Computed values

| Crystal | Symmetry | Functional | Wavelength (dip in reflectance) [nm] | Reflectance (dip in reflectance) [%] |
|---|---|---|---|---|
| rhombohedral Sc3Hf5N8 (scandium hafnium nitride) | R-3m | r2SCAN | 430 | 1 |
| tetragonal intermetallic Nb2VRu | P4/mmm | r2SCAN | 540 | 54 |
| NdRh2B2C | I4/mmm | r2SCAN | 620 | 48 |
| RuSn | Pm-3m | r2SCAN | 470 | 43 |
| orthorhombic intermetallic YCo2Al | Pmma | r2SCAN | 530 | 52 |
| rhombohedral intermetallic Sc2ZrRh4Zn | R-3m | r2SCAN | 520 | 37 |
| SrCdGa3 | I-4m2 | r2SCAN | 430 | 58 |
| monoclinic intermetallic SrIrGa | C2/m | r2SCAN | 650 | 43 |
| tetragonal Sr2Au3Al4Si (strontium gold aluminum silicide) | P-4m2 | r2SCAN | 410 | 48 |
| LaPd5 | Cmmm | r2SCAN | 450 | 44 |
| monoclinic intermetallic Sr2Ca3Rh2 | C2/m | r2SCAN | 490 | 48 |
| tetragonal RhZnGe (rhodium zinc germanide) | P4/nmm | r2SCAN | 560 | 35 |